crystal, symmetry, case, method, V/N [Å3/atom]
HfNb2MoC4, C2/m, +0.75% uniaxial strain along [001], vdW-DF-C09, 11.2